DFT results

Compound  System  Method  Remark  Result
C on Si's site near the interface of SiO2 on the polar faces of 4H-SiC  1.3 Å into the amorphous SiO2 from interface 2, the C face, (000-1), of 4H-SiC against SiO2, at a site bonded to 4 O  hybrid DFT (HSE06)  one site in one model; a metastable level; this method missed its lab check; includes rebonding  vertical (+2 → +1) level relative to the valence band maximum of 4H-SiC 1.16 eV; structural relaxation energy after vertical charging, q = +2 to q = +1 1.06 eV; mass-weighted displacement ΔQ between charge states +2 and +1 8.8 amu^½ Å
C_i near the Al<sub>2</sub>O<sub>3</sub>/4H-SiC(0001) interface  depth 1.7 Å in a-Al<sub>2</sub>O<sub>3</sub> from interface 2 with the C face (000-1) of 4H-SiC, bonding 1Al+2O (charge 0) and 2Al+1O (charge -4)  hybrid DFT (HSE06)  one site in one model; includes a wider rearrangement of the stack; its rebonding leaves an atom further out short of a bond; involves a charge that breaks a bond of the interface's own; the defect moves or rebonds away from this site; not converged with the cell's size; this method missed its lab check; includes rebonding  vertical (-1 → -2) level relative to the valence band maximum of 4H-SiC 2.60 eV; structural relaxation energy after vertical charging, q = -1 to q = -2 1.47 eV; mass-weighted displacement ΔQ between charge states -1 and -2 16.3 amu^½ Å